Simulation summary

1. lead zirconium titanium oxide Pb2ZrTiO6 (space group R3m), Au at an interstitial site (Au_i): HSE06 distance between Au and its nearest neighbor O in the +5 charge state 1.99 Å, distance between Au and its nearest neighbor O in the +3 charge state 1.99 Å, distance between Au and its nearest neighbor O in the +1 charge state 2.06 Å, distance between Au and its nearest neighbor O in the -1 charge state 2.41 Å